Computed values

B2NP [P-6m2] was studied in GFN1-xTB (tight binding) (remark: doubtful: it relaxed to a cell whose proportions differ from the given one's by over 8%), where its K_0 equals 107 GPa.
Within PET-OMat-S (machine-learned potential), MnTiCa2O6 [P4/mmm] (remark: not the ground state) is found to have a K_0 of 157 GPa.